Computed values

[GFN1-xTB (tight binding)] tetragonal Ge1 Si3 in P-4m2, -4.5% biaxial strain in the (001) plane: lowest optical phonon at the zone centre (negative if imaginary) = 92.14 cm⁻¹
[PET-OMat-S (machine-learned potential)] rhombohedral Cs4 F12 Hg1 Ni3 in R-3m: lowest optical phonon at the zone centre (negative if imaginary) = 48.16 cm⁻¹
[DFT-PBEsol] Li2TaNbO6 in R3, at 6 GPa: lowest optical phonon at the zone centre (negative if imaginary) = 154.5 cm⁻¹, mean electronic relative permittivity = 5.439, long-wavelength refractive index (mean over directions) = 2.332, birefringence (extraordinary less ordinary index) = 0.011
[DFT (LDA)] cubic O2 Ti1 in Fd-3m, +0.75% biaxial strain in the (001) plane: lowest optical phonon at the zone centre (negative if imaginary) = 31.27 cm⁻¹, mean electronic relative permittivity = 3.250, long-wavelength refractive index (mean over directions) = 1.803, birefringence (extraordinary less ordinary index) = -0.017; vs experiment: unstrained O2 Ti1 (anatase, I41/amd): refractive index = 2.55 (visible); unstrained O2 Ti1 (rutile, P42/mnm): electronic permittivity = 7 (single crystal, direction not clearly stated), size of the birefringence = 0.287 (at 589 nm)
[DFT-PBE] rhombohedral Cl1 Cu3 S3 Te1 in R3m: lowest optical phonon at the zone centre (negative if imaginary) = 54.13 cm⁻¹
[r2SCAN+rVV10] hexagonal Ga1 In1 Se2 in P63mc: lowest optical phonon at the zone centre (negative if imaginary) = 17.97 cm⁻¹
[DFT-PBE] tetragonal O6 Sn1 Sr2 Ti1 in I4/m: lowest optical phonon at the zone centre (negative if imaginary) = -46.75 cm⁻¹, mean electronic relative permittivity = 5.001, long-wavelength refractive index (mean over directions) = 2.236, birefringence (extraordinary less ordinary index) = 0.017
[DFT-PBEsol] tetragonal C1 Si3 in P-4m2, +3.6% biaxial strain in the (001) plane, other dimensions held: lowest optical phonon at the zone centre (negative if imaginary) = 190.8 cm⁻¹
[DFT-PBEsol] orthorhombic Hf1 O6 Sn2 Ti1 in Amm2: lowest optical phonon at the zone centre (negative if imaginary) = -99.56 cm⁻¹, mean electronic relative permittivity = 6.735
[MACE-MPA-0 (machine-learned potential)] rhombohedral Ca1 O4 Zn3 in R3m: lowest optical phonon at the zone centre (negative if imaginary) = 37.25 cm⁻¹
[DFT-r2SCAN] ZrSiC2 in R3m, +0.75% uniaxial strain along [0001]: lowest optical phonon at the zone centre (negative if imaginary) = 143.4 cm⁻¹, mean electronic relative permittivity = 12.46, long-wavelength refractive index (mean over directions) = 3.530
[PET-OMat-S (machine-learned potential)] tetragonal Nb5 S4 in I4/m: lowest optical phonon at the zone centre (negative if imaginary) = 134.3 cm⁻¹